Within r2SCAN meta-GGA, Hf6N5 (C2/m) is found to have a bulk modulus of 251 GPa.
Ti3V3C (Fd-3m) was studied in r2SCAN meta-GGA, where its bulk modulus equals 158 GPa.
Sr4Cu2O7 (C2/m) was studied in r2SCAN+U, where its bulk modulus equals 107 GPa.
Lu2ZrO5 (P-1) was studied in r2SCAN meta-GGA, where its bulk modulus equals 170 GPa.